monoclinic Nb12O29 (20-1); r²SCAN; surface energy: 0.8 J/m²